Calculated properties

Formula	System	Method	Remark	¹⁷O quadrupole coupling C_Q (eQV_zz/h) [MHz]	η (EFG)
a-InGaZnO4 cooled at a rate of 270 × 10¹² K/s	O atom (bonded to 2 In and 1 Ga; 3.96 Å from the defect) at interstitial H (charge -1; as H on metal; nearest metals In at 1.8 Å, Zn at 2.0 Å, Zn at 2.5 Å, Ga at 3.2 Å and Zn at 3.2 Å)	r²SCAN	such values missed their lab check; a learned potential made the glass; usually not the lowest form at this charge; includes a lasting rearrangement of the glass	5.58	0.51